| Compound | Symmetry | System | Functional | Remark | Result |
|---|---|---|---|---|---|
| CaFeGa2Mg | #123 | - | PET-OMat-S (machine-learned potential) | not the ground state | elastic stiffness constant C44 2.00 GPa; ν_VRH 0.343 |
| CoNbPtRu | #47 | - | r²SCAN | - | computed E_gap 0.00 eV |
| Mo2Nb2TaW6 | #8 | -1% biaxial strain in the (100) plane | GGA-PBEsol | - | atomic volume 15.9 A^3/atom |
| AlBaCuS3 | #63 | - | HSE | - | computed lowest direct bandgap 1.737 eV; optical transition energy (median) 6.880 eV |
| O8Sb2SnSr | #12 | - | SevenNet-l3i5 (machine-learned potential) | - | bulk modulus 36 GPa |
| CePt | #166 | - | DFT-LDA | - | density of electronic states g(E) within roughly 0.2 eV on either side of the Fermi level 1.538 states/eV per atom; Fermi-surface average of vF 3.542 10⁵ m/s |
| magnesium metasilicate | #14 | +2% biaxial strain in the (100) plane | DFT-LDA | - | direction-averaged hole mass mh (harmonic mean) 5.573 m0 |
| As3Pd4SbSr2 | #115 | - | PET-MAD-S 1.6 (machine-learned potential) | - | bulk modulus 90 GPa |